DFT results

| Crystal | Space group | System | Method | Remark | Result |
|---|---|---|---|---|---|
| ScHfIr2 | P4/mmm | - | r2SCAN | - | density of states within about 0.2 eV of the Fermi level 0.398 states/eV per atom; mean Fermi velocity 5.661 10⁵ m/s; Drude plasma energy (mean over directions) 5.253 eV; Drude plasma energy (in the basal plane) 3.422 eV; Drude plasma energy (along c) 7.705 eV; resistivity times mean free path, ρλ (mean over directions) 12.84 10⁻¹⁶ Ω m² |
| VRuCuZn | F-43m | - | MACE-MPA-0 (machine-learned potential) | doubtful: the cell is unstable against strain in DFT | shear modulus (Hill average) 31.03 GPa; Young's modulus (Hill average) 87.67 GPa; elastic constant C11 180.2 GPa; elastic constant C12 160.5 GPa; elastic constant C44 63.59 GPa; Poisson's ratio (Hill average) 0.412 |
| AlBP2 | P-4m2 | -0.5% uniaxial strain along [110] | PBEsol+D3 | - | calculated band gap 0.6 eV |
| hexagonal PtSn | - | - | BLYP | - | lowest optical phonon at the zone centre (negative if imaginary) 59.07 cm⁻¹ |
| Na2SrPbCl6 (sodium strontium lead chloride) | R3 | - | PET-OMat-S (machine-learned potential) | - | elastic constant C44 10.65 GPa; Poisson's ratio (Hill average) 0.316; longitudinal speed of sound in a polycrystal 3.291 km/s; transverse speed of sound in a polycrystal 1.707 km/s; elastic Debye temperature 183.6 K |
| ScHfTaO6 (scandium hafnium tantalum oxide) | P4_2nm | +4.5% uniaxial strain along [100] | CAM-B3LYP | - | calculated smallest direct gap 8.323 eV |
| LiGaSeS | I212121 | - | HSE06 | - | calculated band gap 3.7 eV |
| NaSbTe2 | R3m | - | AK13 | - | mean electronic relative permittivity 11.43; long-wavelength refractive index (mean over directions) 3.381 |